crystal & space group & case & functional & remark & result \\
\hline
rhombohedral SrGeF₆ & R3̄m & - & RS-DDH & - & calculated smallest direct gap 11.26 eV \\
tetragonal Na₂AgPO₄ & I4̄2m & - & DFT-LDA & - & calculated smallest direct gap 2.487 eV \\
K2Ba2AsP & P-4m2 & - & HSE06 hybrid DFT & - & calculated smallest direct gap 1.633 eV \\
ScGa2N3 & Imm2 & on the lattice of ScIn2N3 & HSE06 hybrid DFT & - & calculated smallest direct gap 2.466 eV \\
In2IClBr4 & P1 & - & optB88-vdW & - & calculated smallest direct gap 2.199 eV \\
tetragonal KNaMg₂P₂ & P4mm & - & HSE06 hybrid DFT & - & calculated smallest direct gap 2.229 eV \\
trigonal CaMg₅Bi₄ & P3̄m1 & - & DFT (PBEsol) & doubtful: the gap is so narrow that the bands may be crossed or inverted & calculated smallest direct gap 0.148 eV \\
CsRb2NbSe3Te & Cm & +2% uniaxial strain along [010] & HISS & - & calculated smallest direct gap 2.931 eV; energy relative to the unstrained cell 0.663 meV/atom; uniaxial stress, positive in tension 0.260 GPa \\